{"formula": "Al4SiC4", "sg": "P6_3mc, No. 186", "case": "ε_biax = +1.5% in the (0001) plane, all other strains zero", "xc": "r2SCAN meta-GGA", "total energy per atom referenced to zero strain [meV/atom]": 7.587, "avg. in-plane stress (+ = tension) [GPa]": 6.986}
{"formula": "Rh5Ni", "sg": "P4/mmm, No. 123", "case": "+2% strain along the [001] axis, no transverse cell relaxation", "xc": "MACE-MPA-0 (machine-learned potential)", "total energy per atom referenced to zero strain [meV/atom]": 6.170, "tension-positive uniaxial stress [GPa]": 7.041}
{"formula": "NaIrTe2", "sg": "P6_3/mmc, No. 194", "case": "biaxially strained by +0.75% in the (0001) plane", "xc": "MS1", "total energy per atom referenced to zero strain [meV/atom]": 1.110, "avg. in-plane stress (+ = tension) [GPa]": 0.974}
{"formula": "kesterite MgCu2SnSe4", "case": "[110]–[001] shear strain: +3%", "xc": "SevenNet-0 (machine-learned potential)", "total energy per atom referenced to zero strain [meV/atom]": 1.322, "τ [GPa]": 0.580}
{"formula": "LaAg2Al2", "sg": "I4/mmm, No. 139", "case": "biaxially strained by +0.75% in the (110) plane", "xc": "PET-MAD-S 1.6 (machine-learned potential)", "remark": "doubtful: it relaxed to a cell whose proportions differ from the given one's by over 8%", "total energy per atom referenced to zero strain [meV/atom]": 0.712, "avg. in-plane stress (+ = tension) [GPa]": 0.768}
{"formula": "stishovite (SiO2)", "sg": "P42/mnm", "case": "-3% uniaxial strain along [100], other dimensions held", "xc": "non-SCC DFTB (tight binding)", "total energy per atom referenced to zero strain [meV/atom]": 11.64, "tension-positive uniaxial stress [GPa]": -16.56}
{"formula": "TiTaNi2Al4", "sg": "Pmm2, No. 25", "case": "-2% [001] uniaxial strain", "xc": "PET-OMat-S (machine-learned potential)", "remark": "doubtful: it relaxed to a cell whose proportions differ from the given one's by over 8%", "total energy per atom referenced to zero strain [meV/atom]": 2.689, "tension-positive uniaxial stress [GPa]": -2.898}
{"formula": "LaPtSbO6", "sg": "P312, No. 149", "case": "biaxially strained by -1.6% in the (0001) plane", "xc": "MACE-MPA-0 (machine-learned potential)", "total energy per atom referenced to zero strain [meV/atom]": 4.887, "avg. in-plane stress (+ = tension) [GPa]": -3.470}
{"formula": "Al2BP2As", "sg": "P3m1, No. 156", "case": "biaxially strained by +0.5% in the (0001) plane", "xc": "r2SCAN meta-GGA", "total energy per atom referenced to zero strain [meV/atom]": 0.571, "avg. in-plane stress (+ = tension) [GPa]": 1.028}
{"formula": "cubic aluminum nitride", "sg": "F-43m, No. 216", "case": "-1% [110] uniaxial strain", "xc": "CHGNet 0.3.0 (machine-learned potential)", "total energy per atom referenced to zero strain [meV/atom]": 0.716, "tension-positive uniaxial stress [GPa]": -2.033}
{"formula": "BaCu2GeS4", "sg": "P3_121, No. 152", "case": "biaxially strained by +1.6% in the (0001) plane", "xc": "DFT (PBEsol)", "total energy per atom referenced to zero strain [meV/atom]": 3.711, "avg. in-plane stress (+ = tension) [GPa]": 1.739}
{"formula": "MnRe3Ga4Si4", "sg": "I4mm, No. 107", "case": "-1.5% [110] uniaxial strain", "xc": "DFT (PBEsol)", "total energy per atom referenced to zero strain [meV/atom]": 2.799, "tension-positive uniaxial stress [GPa]": -4.722}
{"formula": "MgZnO2", "sg": "P-4m2", "case": "-3% biaxial strain in the (001) plane", "xc": "MS2", "total energy per atom referenced to zero strain [meV/atom]": 7.036, "avg. in-plane stress (+ = tension) [GPa]": -3.229}
{"formula": "ScAlPAs", "sg": "R3m", "case": "+1% biaxial strain in the (11-20) plane, other dimensions held", "xc": "DFT (PBEsol)", "total energy per atom referenced to zero strain [meV/atom]": 2.338, "avg. in-plane stress (+ = tension) [GPa]": 1.529}
{"formula": "ordered Mg0.2Cd0.2Zn0.6S", "sg": "R3m, No. 160", "case": "biaxially strained by +1% in the (0001) plane", "xc": "DFT (PBEsol)", "total energy per atom referenced to zero strain [meV/atom]": 1.617, "avg. in-plane stress (+ = tension) [GPa]": 1.228}
{"formula": "Ga5AlP4Sb2", "sg": "Pmm2, No. 25", "case": "biaxially strained by +0.75% in the (001) plane", "xc": "DFT (PBEsol)", "total energy per atom referenced to zero strain [meV/atom]": 0.908, "avg. in-plane stress (+ = tension) [GPa]": 0.847}
{"formula": "wurtzite CdO", "sg": "P63mc", "case": "+3% biaxial strain in the (10-10) plane", "xc": "DFT (PBEsol)", "total energy per atom referenced to zero strain [meV/atom]": 6.998, "avg. in-plane stress (+ = tension) [GPa]": 2.432}
{"formula": "Si2N2O", "sg": "Cmc21", "case": "-0.8% biaxial strain in the (100) plane", "xc": "r²SCAN+D3(BJ)-ATM", "total energy per atom referenced to zero strain [meV/atom]": 1.355, "avg. in-plane stress (+ = tension) [GPa]": -2.311}
{"formula": "Al6P5As", "sg": "P-4m2, No. 115", "case": "+1.6% strain along the [001] axis, no transverse cell relaxation", "xc": "GFN1-xTB (tight binding)", "total energy per atom referenced to zero strain [meV/atom]": 1.733, "tension-positive uniaxial stress [GPa]": 1.561}
{"formula": "Ba2Sn3O8", "sg": "C2/m, No. 12", "case": "ε_biax = +1.5% in the (001) plane, all other strains zero", "xc": "r²SCAN+D3(BJ)-ATM", "total energy per atom referenced to zero strain [meV/atom]": 4.925, "avg. in-plane stress (+ = tension) [GPa]": 3.159}
{"formula": "rhombohedral Ba2BiSbO6", "case": "biaxially strained by -2% in the (0001) plane", "xc": "DFT (PBEsol)", "total energy per atom referenced to zero strain [meV/atom]": 8.437, "avg. in-plane stress (+ = tension) [GPa]": -4.304}
{"formula": "MgSnO3 (magnesium metastannate)", "sg": "P2_1/m, No. 11", "case": "biaxially strained by +1.5% in the (001) plane", "xc": "optB88-vdW", "total energy per atom referenced to zero strain [meV/atom]": 2.272, "avg. in-plane stress (+ = tension) [GPa]": 1.898}
{"formula": "15R-SiC", "sg": "R3m", "case": "+0.8% uniaxial strain along [11-20]", "xc": "r2SCAN meta-GGA", "total energy per atom referenced to zero strain [meV/atom]": 1.011, "tension-positive uniaxial stress [GPa]": 3.902}
{"formula": "GaAl2As3", "sg": "I-4m2", "case": "-1% uniaxial strain along [001]", "xc": "optPBE-vdW", "total energy per atom referenced to zero strain [meV/atom]": 0.547, "tension-positive uniaxial stress [GPa]": -0.706}